Crystal  Case  Theory  Remark  Axial stress at an applied strain of 21% [GPa]
substitutionally Sb-doped Σ9 (221)[1-10] symmetric tilt boundary in fcc Cu  one Sb atom per 0.39 nm² of boundary, pulled along its normal at 0 K with the lateral lattice held, 80-site bicrystal 5.1 Å across at its narrowest with boundaries 12 Å apart, strain counted from the clean bicrystal's length, tension positive  RPBE  not fully relaxed  6.8